Relaxed structures from a DFT study of interstitial C at the 1/2⟨110⟩ edge dislocation in Ag (Fm-3m)

They can include metastable forms and reference structures, such as a clean host or a free molecule. Learned potentials proposed many of the starting structures, and made any amorphous part.

The defect in the perfect supercell (Ag288C), relaxed in PBEsol with the first 44 atoms held:
289
Lattice="22.9323 0 0 11.4661 21.0646 0 0 0 9.93" pbc="T T T"
Ag 11.466 0 0
Ag 8.6 7.022 0
Ag 11.466 7.022 0
Ag 14.333 7.022 0
Ag 22.932 14.043 0
Ag 11.466 4.681 1.655
Ag 20.066 11.703 1.655
Ag 22.932 11.703 1.655
Ag 25.799 11.703 1.655
Ag 22.932 18.724 1.655
Ag 10.033 7.022 2.483
Ag 12.899 7.022 2.483
Ag 21.499 14.043 2.483
Ag 24.366 14.043 2.483
Ag 11.466 2.341 3.31
Ag 5.733 9.362 3.31
Ag 17.199 9.362 3.31
Ag 22.932 16.384 3.31
Ag 10.033 4.681 4.138
Ag 12.899 4.681 4.138
Ag 21.499 11.703 4.138
Ag 24.366 11.703 4.138
Ag 11.466 0 4.965
Ag 8.6 7.022 4.965
Ag 11.466 7.022 4.965
Ag 14.333 7.022 4.965
Ag 22.932 14.043 4.965
Ag 11.466 4.681 6.62
Ag 20.066 11.703 6.62
Ag 22.932 11.703 6.62
Ag 25.799 11.703 6.62
Ag 22.932 18.724 6.62
Ag 10.033 7.022 7.448
Ag 12.899 7.022 7.448
Ag 21.499 14.043 7.448
Ag 24.366 14.043 7.448
Ag 11.466 2.341 8.275
Ag 5.733 9.362 8.275
Ag 17.199 9.362 8.275
Ag 22.932 16.384 8.275
Ag 10.033 4.681 9.103
Ag 12.899 4.681 9.103
Ag 21.499 11.703 9.103
Ag 24.366 11.703 9.103
Ag 2.89 0.012 0.008
Ag 5.746 0.005 0
Ag 8.605 0.003 0
Ag 14.325 0.001 0.003
Ag 17.182 0 0.003
Ag 20.038 0.008 0.014
Ag 5.737 7.027 0.002
Ag 17.195 7.026 0.003
Ag 8.598 14.028 0.008
Ag 11.467 14.03 0.011
Ag 14.335 14.032 0.005
Ag 25.797 14.042 0
Ag 28.665 14.044 0
Ag 22.928 0.071 0.085
Ag 4.308 2.348 0.825
Ag 7.171 2.345 0.831
Ag 10.033 2.343 0.829
Ag 12.895 2.341 0.83
Ag 15.757 2.344 0.835
Ag 18.618 2.348 0.83
Ag 1.443 2.37 0.829
Ag 21.482 2.371 0.833
Ag 7.168 9.365 0.83
Ag 10.033 9.358 0.833
Ag 12.899 9.359 0.831
Ag 15.764 9.364 0.83
Ag 18.632 9.364 0.827
Ag 21.498 9.367 0.825
Ag 24.365 9.368 0.824
Ag 27.233 9.365 0.828
Ag 12.907 16.364 0.849
Ag 15.772 16.384 0.823
Ag 18.638 16.385 0.822
Ag 21.502 16.383 0.826
Ag 24.366 16.382 0.825
Ag 27.23 16.382 0.826
Ag 30.092 16.38 0.829
Ag 10.025 16.359 0.854
Ag 22.931 4.699 1.648
Ag 2.872 4.695 1.651
Ag 5.737 4.684 1.658
Ag 8.602 4.684 1.655
Ag 14.328 4.684 1.658
Ag 17.192 4.683 1.661
Ag 20.057 4.695 1.654
Ag 8.601 11.699 1.661
Ag 11.466 11.697 1.663
Ag 14.332 11.7 1.661
Ag 17.2 11.704 1.654
Ag 28.665 11.703 1.655
Ag 11.467 18.72 1.666
Ag 14.361 18.721 1.669
Ag 17.219 18.727 1.656
Ag 20.076 18.725 1.653
Ag 25.791 18.723 1.654
Ag 28.649 18.724 1.66
Ag 31.505 18.718 1.669
Ag 1.447 0.01 2.499
Ag 4.315 0.004 2.478
Ag 7.177 0.004 2.482
Ag 10.035 0.001 2.483
Ag 12.894 0 2.484
Ag 15.752 0.001 2.486
Ag 18.613 0.001 2.482
Ag 21.482 0.009 2.503
Ag 4.302 7.025 2.482
Ag 7.168 7.023 2.483
Ag 15.763 7.022 2.483
Ag 18.629 7.024 2.483
Ag 21.497 7.032 2.476
Ag 24.365 7.034 2.475
Ag 10.033 14.033 2.498
Ag 12.9 14.036 2.497
Ag 15.768 14.043 2.48
Ag 18.636 14.042 2.479
Ag 27.229 14.041 2.481
Ag 30.096 14.041 2.482
Ag 5.738 2.343 3.312
Ag 8.602 2.345 3.312
Ag 14.328 2.342 3.315
Ag 17.191 2.342 3.317
Ag 20.051 2.35 3.306
Ag 22.93 2.346 3.297
Ag 2.876 2.352 3.3
Ag 8.6 9.359 3.313
Ag 11.467 9.358 3.314
Ag 14.333 9.359 3.313
Ag 20.065 9.366 3.307
Ag 22.931 9.367 3.306
Ag 25.798 9.365 3.307
Ag 11.469 16.379 3.323
Ag 14.347 16.375 3.314
Ag 17.207 16.383 3.303
Ag 20.07 16.383 3.305
Ag 25.797 16.38 3.308
Ag 28.661 16.382 3.308
Ag 31.522 16.373 3.32
Ag 4.302 4.683 4.139
Ag 7.17 4.684 4.14
Ag 15.762 4.683 4.141
Ag 18.63 4.682 4.14
Ag 21.498 4.689 4.123
Ag 24.366 4.692 4.123
Ag 7.164 11.7 4.138
Ag 10.034 11.691 4.145
Ag 12.902 11.693 4.144
Ag 15.769 11.7 4.137
Ag 18.635 11.702 4.137
Ag 27.231 11.702 4.137
Ag 12.916 18.716 4.117
Ag 15.785 18.724 4.138
Ag 18.646 18.724 4.134
Ag 21.504 18.724 4.136
Ag 24.363 18.723 4.137
Ag 27.221 18.72 4.138
Ag 30.083 18.721 4.142
Ag 32.951 18.716 4.121
Ag 2.893 0.006 4.951
Ag 5.749 0 4.961
Ag 8.607 0.002 4.966
Ag 14.322 -0.001 4.967
Ag 17.179 -0.002 4.964
Ag 20.037 0.004 4.951
Ag 22.932 0.005 4.954
Ag 5.734 7.021 4.965
Ag 17.199 7.021 4.966
Ag 20.067 7.025 4.96
Ag 22.933 7.028 4.957
Ag 25.798 7.026 4.959
Ag 8.594 14.03 4.969
Ag 11.467 14.026 4.972
Ag 14.342 14.03 4.966
Ag 17.206 14.041 4.96
Ag 20.069 14.041 4.963
Ag 25.796 14.041 4.965
Ag 28.662 14.041 4.963
Ag 4.306 2.344 5.792
Ag 7.169 2.342 5.794
Ag 10.032 2.342 5.795
Ag 12.896 2.341 5.794
Ag 15.761 2.34 5.799
Ag 18.626 2.341 5.797
Ag 1.441 2.366 5.767
Ag 21.491 2.361 5.771
Ag 7.165 9.36 5.792
Ag 10.033 9.357 5.797
Ag 12.9 9.357 5.796
Ag 15.767 9.361 5.793
Ag 18.635 9.361 5.79
Ag 21.5 9.366 5.789
Ag 24.366 9.367 5.788
Ag 27.231 9.36 5.79
Ag 10.023 16.355 5.792
Ag 12.916 16.354 5.787
Ag 15.78 16.377 5.791
Ag 18.642 16.381 5.786
Ag 21.503 16.383 5.79
Ag 24.365 16.381 5.791
Ag 27.228 16.38 5.789
Ag 30.09 16.378 5.796
Ag 11.47 18.654 6.535
Ag 2.868 4.697 6.612
Ag 5.734 4.681 6.621
Ag 8.601 4.683 6.621
Ag 14.331 4.681 6.622
Ag 17.198 4.68 6.623
Ag 20.063 4.693 6.615
Ag 22.931 4.695 6.61
Ag 8.599 11.693 6.624
Ag 11.467 11.693 6.628
Ag 14.335 11.696 6.624
Ag 17.203 11.698 6.618
Ag 28.662 11.698 6.618
Ag 14.36 18.717 6.606
Ag 17.216 18.725 6.617
Ag 20.073 18.723 6.618
Ag 25.793 18.721 6.62
Ag 28.652 18.72 6.62
Ag 31.509 18.712 6.613
Ag 4.331 0.008 7.445
Ag 7.179 0.003 7.447
Ag 10.036 0.001 7.449
Ag 12.892 0 7.449
Ag 15.748 0 7.449
Ag 18.594 0.004 7.448
Ag 1.514 0.069 7.409
Ag 21.41 0.061 7.408
Ag 4.302 7.026 7.446
Ag 7.165 7.02 7.446
Ag 15.766 7.02 7.447
Ag 18.631 7.026 7.447
Ag 21.498 7.032 7.442
Ag 24.366 7.034 7.441
Ag 15.775 14.034 7.445
Ag 18.638 14.041 7.444
Ag 27.228 14.039 7.447
Ag 30.091 14.032 7.449
Ag 10.03 14.029 7.455
Ag 12.904 14.03 7.454
Ag 5.746 2.347 8.277
Ag 8.604 2.343 8.277
Ag 14.326 2.342 8.281
Ag 17.182 2.345 8.282
Ag 2.886 2.37 8.27
Ag 20.043 2.365 8.276
Ag 22.929 2.37 8.266
Ag 8.598 9.356 8.277
Ag 11.466 9.358 8.278
Ag 14.334 9.357 8.278
Ag 20.064 9.368 8.272
Ag 22.932 9.368 8.272
Ag 25.8 9.369 8.273
Ag 11.47 16.355 8.284
Ag 14.356 16.36 8.274
Ag 17.216 16.379 8.268
Ag 20.072 16.383 8.27
Ag 25.794 16.381 8.274
Ag 28.653 16.378 8.273
Ag 31.512 16.355 8.28
C 11.465 19.895 8.275
Ag 4.307 4.693 9.101
Ag 7.171 4.686 9.103
Ag 15.76 4.684 9.106
Ag 18.623 4.691 9.105
Ag 21.494 4.695 9.096
Ag 24.368 4.696 9.095
Ag 7.164 11.698 9.105
Ag 10.032 11.691 9.109
Ag 12.9 11.694 9.108
Ag 15.767 11.699 9.104
Ag 18.632 11.704 9.103
Ag 27.234 11.705 9.104
Ag 12.989 18.665 9.141
Ag 15.805 18.721 9.102
Ag 18.65 18.724 9.102
Ag 21.506 18.725 9.101
Ag 24.363 18.723 9.101
Ag 27.219 18.722 9.103
Ag 30.067 18.717 9.105
Ag 32.885 18.656 9.143
Ag 20.063 7.029 9.926
Ag 22.932 7.032 9.922
Ag 25.799 7.032 9.926
Ag 17.2 14.045 9.927
Ag 20.067 14.043 9.929
